Computed values

We ran r2SCAN+rVV10 on the etch step (*O)3SiH + HF(g) + NH3(g) → (*O)3SiF + H2(g) + NH3(g) (HF replacing H, with NH3 as the proton's relay) on α-cristobalite SiO2(101) with 4.9 Si-H per nm² (1.63 nm² supercell) (remark: the saddle covers only a later part of the step) and found that its change in the cell's outward dipole (at the transition state, from the surface before the step) is 0.54 e Å.
When the etch step (*Si)2(*SiF)SiF + HF(g) → (*Si)(*SiF)SiF2 + *SiH (HF breaking the Si-Si back bond; doped with P; P in place of a subsurface Si, two bonds from the site) on Si(100)-(2×1), with one F on each dimer atom (1.18 nm² cell) is calculated with r2SCAN+rVV10 (remark: a state is metallic, and so sensitive to the k-mesh), the change in the cell's outward dipole (at the transition state, from the surface before the step) is 0.02 e Å, the Hirshfeld charge of the reacting F atom (at the transition state) is -0.07 e and the Hirshfeld charge of the reacting H atom (at the transition state) is 0.08 e.